HSE06 run on ZnNiVO4 (No. 20) finished: theoretical band gap = 2.94 eV
HSE06 run on CaTiO3 (No. 99) finished: theoretical band gap = 3.76 eV [observed: CaTiO3 (Pnma): band gap = 3.5 eV (approximate value)]